Simulation summary

| formula | symmetry | case | functional | vacuum work function [eV] |
|---|---|---|---|---|
| Ti₂SnN | R3m, rhombohedral | (112̄0) surface, t_film = 7.7 Å | DFT-PBEsol | 3.66 |